Calculated properties

According to PBEsol, a neutral carbon-on-sulfur antisite defect (C_{S}) in trigonal Hf8C3N3S2 [P-3m1] (supercell size: 48 atoms, reference: pure elements) (remark: doubtful) has a formation energy E_f of 2.24 eV.
At the r²SCAN level, a neutral interstitial oxygen atom (O_{i}) in tetragonal MgIn2Se4 [P-42m] (supercell size: 28 atoms, reference: pure elements) shows a formation energy E_f of -0.56 eV.
At the PBEsol level, a neutral interstitial hydrogen atom (H_{i}) in hexagonal Mn5BGe3 [P63/mcm] (supercell size: 36 atoms, reference: pure elements) shows a formation energy E_f of 0.74 eV.
At the rVV10 level, a neutral interstitial oxygen atom (O_{i}) in trigonal Hf5S2Se6Te2 [P3m1] (supercell size: 45 atoms, reference: pure elements) shows a formation energy E_f of -2.40 eV.
According to r2SCAN+rVV10, a neutral indium-on-tin antisite defect (In_{Sn}) in tetragonal Sr2PdIn2Sn4 [I4/mmm] (supercell size: 36 atoms, reference: pure elements) has a formation energy E_f of -0.17 eV.
At the PET-MAD-S 1.6 (machine-learned potential) level, a neutral Ag-on-Au antisite (5-fold site) in La2Au3AgAl4 [P-4m2] (30-atom cell, from the pure elements) shows a formation energy E_f of 1.27 eV.
According to LDA, a neutral Br vacancy (20-fold site) in AgBi3O4Br2 [Amm2] (30-atom cell, from the pure elements) has a formation energy E_f of 3.26 eV.
At the r2SCAN+D3(BJ) level, a neutral H interstitial in AuSb2F12 [P-1] (30-atom cell, from the pure elements) (remark: doubtful: it includes the strain energy of another functional's geometry) shows a formation energy E_f of -1.54 eV.
At the SG4 level, a neutral Ti-on-Al antisite in Ti2Al [P-62m] (36-atom cell, Al-rich) (remark: doubtful: it includes the strain energy of another functional's geometry) shows a formation energy E_f of 0.92 eV.
According to PBEsol, a neutral interstitial oxygen atom (O_{i}) in tetragonal ZrTi3Au4 [P4mm] (supercell size: 32 atoms, reference: pure elements) has a formation energy E_f of -4.51 eV.
At the r²SCAN level, a neutral interstitial carbon atom (C_{i}) in tetragonal LuFe4Al8 [I4/mmm] (supercell size: 26 atoms, reference: pure elements) (remark: doubtful: it includes the strain energy of another functional's geometry) shows a formation energy E_f of 2.06 eV.
At the MACE-MPA-0 (machine-learned potential) level, a neutral interstitial hydrogen atom (H_{i}) in rhombohedral Y2SnC [R-3m] (supercell size: 28 atoms, reference: pure elements) shows a formation energy E_f of -0.41 eV.